Calculated properties

When a nearest-neighbor C_Si–O_N pair in beta-Si3N4 (charge +1, on the N site with 3 Si at 1.73 Å, atom: C with 3 N at 1.38 to 1.40 Å, part of the defect) is calculated with PBEsol ΔSCF on r2SCAN geometries (remark: such values missed their lab check; less sure, as charge may have moved towards the hole), the ΔEB(C 1s) relative to C_Si (q = 0) is -0.21 eV.

When the gas-phase ion-pair formation e⁻ + ZrI2 → ZrI⁺ + I⁻ + e⁻ is calculated with r2SCAN-D4//ωB97X-D3(BJ) (remark: not checked against measurements), the 0 K thermochemical limit for the reaction is 7.35 eV.

We ran transition-state theory on r2SCAN+rVV10 on the reaction O-[C4H12NSi]* + Ru(EtCp)2 → O-Ru(EtCp)* + [C4H12NSi]EtCp (Ru(EtCp)2 = bis(ethylcyclopentadienyl)ruthenium) at a full inhibitor layer of bis(dimethylamino)dimethylsilane (bound by SiMe2(NMe2)2 + H* → SiC4H12N* + C2H7N; 0.7 per nm²) on methyl-terminated amorphous SiO2 with residual OH (2.8 Si-CH3 and 1.4 OH per nm²), a model of SiOCH (1.45 nm² cell, gas at 10 Pa) (remark: not checked against measurements; a higher saddle may lie on the way; from a constrained structure, not a true saddle; one patch of a glass that a learned potential made; the slab may have a lower form; with estimated vibrations) and found that its base-10 logarithm of the per-site net rate in s⁻¹ at 150 °C, assuming no competing reactions is -39.3, its base-10 logarithm of the per-site net rate in s⁻¹ at 250 °C, assuming no competing reactions is -31.6 and its base-10 logarithm of the per-site net rate in s⁻¹ at 350 °C, assuming no competing reactions is -26.7.

When an In atom (bonded to 6 O; 3.05 Å from the defect) at interstitial H (charge -1; as a hydroxyl; nearest metals Ga at 2.7 Å, In at 2.8 Å, In at 2.8 Å, Zn at 2.9 Å and In at 2.9 Å) in amorphous InGaZnO4 is calculated with LAK on r2SCAN geometries (remark: such values missed their lab check, which had only other elements; a learned potential made the glass; it may ionize in a larger cell; metals trap two of the electrons, and in HSE06 such forms are almost never as stable as charge +1; the sign means little, as η is near 1), the C_Q(¹¹⁵In) is 164 MHz.

When the gas-phase dissociation Cu(PMe3)⁺ → Cu + PMe3⁺ is calculated with ωB97M-V//ωB97X-D3(BJ) (remark: not checked against measurements), the dissociation energy (T = 0 K) is 3.55 eV.

When an O atom (bonded to 3 In; 3.30 Å from the defect) at interstitial H (charge -1; as H on metal; nearest metals In at 1.7 Å, In at 2.0 Å, Ga at 3.2 Å, Ga at 3.5 Å and In at 3.5 Å) in amorphous InGaO_x (In/Ga = 1/1) is calculated with r2SCAN (remark: not checked against measurements; a learned potential made the glass; usually not the lowest form at this charge; includes a lasting rearrangement of the glass; without the cell's charged background, about 0.2 eV higher per unit of positive charge; with the core hole its sign may differ), the initial-state ΔBE(O 1s) vs. the O mean in the defect-free film is -0.25 eV and the initial-state O 1s core-level binding energy shift relative to the same atom in the defect-free structure is 0.01 eV.

We ran HSE06+rVV10 on r2SCAN+rVV10 geometries on Bi adatom on free-standing graphene with a 21.8° tilt grain boundary of pentagon-heptagon pairs (remark: the same calculation in r2SCAN+rVV10 missed its lab check) and found that its depth of the deepest binding site below the free-atom energy (positive if bound) is 0.21 eV, its ΔETS for atom permeation, referenced to the gas-phase atom is 10.53 eV, its ΔE at the most stable site, relative to an adatom on the defect-free sheet is -0.01 eV and its energy at the top of the pass-through path measured from the adatom state on the pristine monolayer is 10.72 eV.

We ran r2SCAN+rVV10 on a vacuum-separated HfO2 (101) slab containing 12 cation planes and constructed from the non-centrosymmetric orthorhombic structure (space group Pca2_1) (polar axis c, with 1 × (F⁻ added on the positive face and O replaced by F on the negative face) per 36 Å² cell) (remark: not checked against measurements) and found that its cation layer 7–8 spacing change vs. bulk (layer 1 at the positive polar face) is -0.2 %, its cation layer 8–9 spacing change vs. bulk (layer 1 at the positive polar face) is 0.6 %, its cation layer 9–10 spacing change vs. bulk (layer 1 at the positive polar face) is -1.6 %, its cation layer 10–11 spacing change vs. bulk (layer 1 at the positive polar face) is 5.8 % and its cation layer 11–12 spacing change vs. bulk (layer 1 at the positive polar face) is -9.6 %.

We ran DD-r2SCAN on P on Si's site next to interstitial H in HfSiO4 (space group I41/amd) (in its lowest form at each charge) (remark: not checked against measurements) and found that its minimum eigenvalue of the elastic dipole tensor P(q = -2), electron chemical potential at the VBM (positive for a defect that expands the host) is 3.2 eV, its intermediate principal component of the defect elastic dipole in charge state -2, Fermi energy at the valence-band maximum, positive for a defect that expands the host is 8.8 eV and its largest principal value of the elastic dipole tensor in charge state -2 with the Fermi level at the VBM (positive for lattice expansion) is 25.2 eV.

We ran RPBE//rev-vdW-DF2 on the dissociation of adsorbed AlI2 into adsorbed AlI and I on Mo(321) (remark: a bond is so stretched that an adsorbate may be little more than its pieces; no saddle, as the path falls straight to the products) and found that its Ea along the proposed path (from the adsorbed reactant) is 0.02 eV.

When an O atom (bonded to 2 In and 1 Ga; 3.62 Å from the defect) at interstitial H (charge -1; as a hydroxyl; nearest metals Zn at 2.4 Å, Ga at 2.5 Å, In at 2.5 Å, In at 3.0 Å and Ga at 3.2 Å) in amorphous In-Ga-Zn oxide (In:Ga:Zn = 2:2:1) is calculated with LAK on r2SCAN geometries (remark: such values missed their lab check; a learned potential made the glass; it may ionize in a larger cell; metals trap two of the electrons, and in HSE06 such forms are almost never as stable as charge +1), the ¹⁷O QCC (C_Q) is 3.38 MHz.

When an O atom (bonded to 2 In and 1 Ga at 1.91 to 2.19 Å) in amorphous oxide with a metal composition of In:Ga:Zn = 4:2:3 (defect-free, quenched sample 6) is calculated with r2SCAN (remark: such values missed their lab check; a learned potential made the glass), the ¹⁷O QCC (C_Q) is 4.80 MHz and the EFG tensor asymmetry is 0.66.

We ran RPBE//rev-vdW-DF2 on CH2NC adsorption on Ni-terminated δ-Ni2Si(100), axes ordered b < a < c (remark: the same calculation in rev-vdW-DF2 missed its lab check) and found that its formation energy relative to CH4(g), NH3(g) and H2(g) is 4.10 eV.

We ran rev-vdW-DF2 on the dissociation of adsorbed AlHF2 into adsorbed AlHF and F on Ir(111) (remark: this method missed its lab check; a bond is so stretched that an adsorbate may be little more than its pieces; the barrier may be too low, as DFT didn't follow the whole path; the barrier may be far too high, as the path may not begin at the reactant's lowest pose) and found that its Ea from the adsorbed reactant is 2.52 eV.

We ran r2SCAN+rVV10 on a 5-atom Cu cluster on TiN(111), with a full layer of O in the places of the next N (lowest flat-lying form) (remark: an idealized termination; the flat form isn't level) and found that its smallest Cu-Cu separation within the cluster is 2.29 Å, its distance to the nearest surface O atom is 1.91 Å, its sum of the Bader charges of the cluster atoms is 1.32 e, its net Hirshfeld spin moment of the cluster is 0.3 μ_B and its cluster–support adhesion energy, E_adh (gas-phase cluster fixed in the adsorbed geometry as reference, positive for binding) is 3.88 eV.

We ran HSE06 ΔSCF on r2SCAN geometries on C on O's site next to Mg on Zr's site in monoclinic ZrO2 (space group P21/c) (charge +2, on the O site with 3 Zr at 2.05 to 2.16 Å, atom: C with 2 O at 1.31 to 1.34 Å, 1 Mg at 2.35 Å and 2 Zr at 2.43 to 2.65 Å, part of the defect) (remark: such values missed their lab check) and found that its C 1s core-level shift with respect to the carbon interstitial in the +4 charge state is -3.69 eV.

When gaseous PH2Et (name: ethylphosphine) is calculated with r2SCAN-D4//ωB97X-D3(BJ) (remark: this method's mean absolute error is over its lab check's limit), the vertical ionisation energy (VIE) is 9.24 eV.

We ran r2SCAN+rVV10 on the reaction SiH2Cl2(g) → SiH2Cl* + Cl* (dissociative adsorption) at neighbouring atoms of two dimers in one row (bare Si and bare Si) on otherwise H-covered Si(001)-2×1 (2.36 nm² cell) (remark: this method missed its lab check on barriers) and found that its forward reaction barrier from the adsorbed state is 0.35 eV, its saddle-point energy relative to the separated reactants is -0.02 eV, its energy barrier of the reverse step is 2.50 eV and its overall energy barrier (largest rise from any state to a later one) is 0.35 eV.

We ran transition-state theory on optB88-vdW//r2SCAN+rVV10 on the reaction HfCp2Me2 → C12H15Hf* + H* (by C-H scission; HfCp2Me2 = bis(cyclopentadienyl)dimethylhafnium) on W(110) (clean surface) (1.13 nm² cell, gas at 10 Pa) (remark: r2SCAN+rVV10 missed its lab check on sticking probabilities; a higher saddle may lie on the way; a lower path may exist; other bonds change too; the adsorbed molecule has a nearly broken bond; with estimated vibrations) and found that its base-10 logarithm of the per-site net rate in s⁻¹ at 150 °C, assuming no competing reactions is -12.9, its base-10 logarithm of the per-site net rate in s⁻¹ at 250 °C, assuming no competing reactions is -7.9, its base-10 logarithm of the per-site net rate in s⁻¹ at 350 °C, assuming no competing reactions is -4.5 and its base-10 logarithm of the per-site net rate in s⁻¹ at 450 °C, assuming no competing reactions is -2.0.

When a nearest-neighbor Mg_Zn–Vac_Zn pair in ZnO (charge -1, spin 1/2, about Cs symmetry) is calculated with DD-PBE0 on HSE06 geometries, the spin population summed over all Mg atoms is 0.00 electrons, the spin population summed over all O atoms is 0.98 electrons and the spin population summed over all Zn atoms is 0.02 electrons.

When Al substituting for Ge at the I3-type (T2) stacking fault on the (0001) plane of Ge (space group P63/mmc) (charge -1) is calculated with r2SCAN (VASP) (remark: not checked against measurements), the ΔE_seg (site adjacent to the fault plane, nearest position, negative = segregation favored) is 0.004 eV and the E_seg at the most stable site near the fault, negative for binding is 0.000 eV.

When a single gas-phase pair of neutral Ti and Rb atoms (lowest electronic state found, relative to the separate atoms) is calculated with scalar-relativistic PBE0 (remark: not checked against measurements), the interatomic potential at 2 Å is 2.749 eV, the interatomic potential at 2.2 Å is 1.269 eV, the interatomic potential at 2.4 Å is 0.512 eV, the interatomic potential at 2.6 Å is 0.060 eV and the interatomic potential at 2.8 Å is -0.230 eV.

When an O atom (bonded to 2 In and 2 Zn; 2.38 Å from the defect) at interstitial H (charge +1; as a hydroxyl; nearest metals Zn at 2.4 Å, Zn at 2.6 Å, Zn at 2.6 Å, In at 2.7 Å and Zn at 2.8 Å) in amorphous InZnO_x (In/Zn = 1/2) is calculated with r2SCAN (remark: such values missed their lab check; a learned potential made the glass), the ¹⁷O QCC (C_Q) is 0.99 MHz and the EFG tensor asymmetry is 0.55.

When one H2 molecule in a-SiCN:H with 39 at.% H (modeled as Si36N22C28H54) is calculated with transition-state theory on rev-vdW-DF2 on r2SCAN+rVV10 geometries (remark: not checked against measurements; the glass is a bond-switching model; uncertain by an order of magnitude or more; a real film may be far more permeable; in some cells what the saddle joins is unconfirmed, or the top is approximate, as no saddle converged), the log10 permeability in mol/(m s Pa) at 25 °C (dilute-gas limit, median of 5 cells) is -16.5, the log10 permeability in mol/(m s Pa) at 200 °C (dilute-gas limit, median of 5 cells) is -15.1 and the log10 permeability in mol/(m s Pa) at 400 °C (dilute-gas limit, median of 5 cells) is -14.3.

When a Zn atom (bonded to 4 O; 3.70 Å from the defect) at interstitial H (charge +1; as a hydroxyl; nearest metals Zn at 2.5 Å, Zn at 2.6 Å, Zn at 2.6 Å, Zn at 2.7 Å and Zn at 2.7 Å) in amorphous InZnO_x (In/Zn = 1/1) is calculated with HSE06 on r2SCAN geometries (remark: such values missed their lab check; a learned potential made the glass; the structure isn't a minimum in HSE06; includes a lasting rearrangement of the glass), the ⁶⁷Zn NQCC (C_Q) is -33.4 MHz.

We ran RPBE//r2SCAN+rVV10 on the clean Ru(0001) surface after uptake of 11.9 Br atoms/nm² (0.76 nm² cell) (remark: a rebuilt layer, which a real surface needn't reach; r2SCAN+rVV10 missed its lab check on level shifts) and found that its vacuum level relative to the Fermi level is 5.79 eV and its Φ(modified) − Φ(unmodified) is 0.99 eV.

We ran LAK on r2SCAN geometries on a Ga atom (bonded to 4 O; 2.87 Å from the defect) at an O vacancy (charge +2; the missing O was bonded to 2 In and 1 Ga; nearest metals In at 2.2 Å, Ga at 2.9 Å, Zn at 3.2 Å, In at 3.4 Å and Ga at 3.8 Å) in amorphous In-Ga-Zn oxide (In:Ga:Zn = 2:1:1) (remark: such values missed their lab check; a learned potential made the glass) and found that its ⁷¹Ga quadrupolar coupling constant C_Q is -16.1 MHz.

We ran rev-vdW-DF2 on the BHN(C(CH3)(NCH3))(CH3) adsorbate on the Cu(111) slab and found that its net charge of the adsorbed species by Bader analysis is -0.17 e, its ΔΦ upon adsorption (1 adsorbate per 0.9 nm²) is -1.77 eV and its highest unscaled harmonic adsorbate frequency ω_max is 3068 cm-1.

When Al(iPr-amd)(C2H5)2 adsorbed on Al-terminated θ-CuAl2(001) (iPr-amd: N,N'-diisopropylacetamidinate) is calculated with rev-vdW-DF2, the ΔZPE of adsorption is 0.01 eV, the net charge of the adsorbed species by Bader analysis is -1.73 e, the ΔΦ upon adsorption (1 adsorbate per 1.83 nm²) is -0.39 eV and the highest unscaled harmonic adsorbate frequency ω_max is 3064 cm-1.

We ran HSE06 on an O vacancy near the interface of SiO2 on the polar faces of 4H-SiC (0.9 Å into the amorphous SiO2 from interface 1, the Si face, (0001), of 4H-SiC against SiO2) (remark: one site in one model; one charge is only metastable; this method missed its lab check) and found that its Fermi level above the 4H-SiC VBM at which charge states +1 and 0 have equal formation energy is -0.25 eV.

When Si3Ge (space group P-4m2) with 4.17% of the Si atoms replaced by B (1.5×10²¹ cm⁻³) (ordered alloy, periodic array of neutral dopants, site beside 4 Si, at the undoped r2SCAN lattice, site symmetry -42m, no spin-orbit coupling) is calculated with TASK on r2SCAN geometries (remark: the same calculation in HSE06 missed its lab check; another form is close in energy, and other methods may prefer it), the optical (conductivity) effective mass of holes in the c direction (undoped host, RBA, same carrier density) is 0.344 m₀ and the m*_opt ⊥ c (rigid-band model of the undoped host at the same hole density) is 0.343 m₀.

When a surface O atom (bonded to 3 Al; 2.8 Å below the surface's top heavy atom; O-Al 1.74 to 1.84 Å; one of 3 alike) of a-Al2O3 (7.2 OH/nm²) is calculated with r2SCAN ΔSCF on r2SCAN+rVV10 geometries (remark: one small patch, and a learned potential made the glass; the surface is metastable, as it has a lower form), the O 1s binding energy (referenced to the vacuum level, calibrated to one measured line) is 535.97 eV, the O 1s chemical shift referenced to the substrate's own O 1s line is -0.06 eV, the initial-state contribution to the O 1s core-level shift relative to the substrate peak is -0.41 eV and the final-state (screening) contribution to the O 1s binding energy shift from the substrate line is 0.35 eV.